Simulation summary

Compound	Case	Functional	Remark	Activation enthalpy at 298 K (from separated reactants, singlet path) [kJ/mol]
gas-phase reaction MoOF4 + Si(OCH3)(OSiH3)3 → MoO(OSi(OSiH3)3)F3 + CH3F	second reactant: a molecular model of a methoxy group; surface modeled: silica	ωB97M-V//ωB97X-D3(BJ)	not checked against measurements	184.1